When the (P$_{Ge}$ + Ga$_{Ge}$) complex in diamond-cubic germanium (at the measured lattice, charge 0, atom: P with 3 Ge at 2.40 Å and 1 Ga at 2.41 Å, part of the defect) is calculated with r²SCAN, the Bader charge of P (ground state) is -0.65 e. When the (S$_{P}$ + Cd$_{Ga}$) complex in zinc blende gallium(III) phosphide (charge 0, atom: P with 3 Ga at 2.32 to 2.33 Å and 1 Cd at 2.48 Å, 2.5 Å from the defect) is calculated with r²SCAN, the Bader charge of P (ground state) is -0.80 e and the change in the Bader charge of P (from the perfect crystal) is 0.00 e.